## AgH6MnNa (F-43m)
PBEsol results
density: 4.050 g/cm³
nearest-neighbor distance averaged over all atoms: 1.807 Å
a: 6.801 Å
mean bond length between the Ag site and its 12 nearest neighbours: 2.405 Å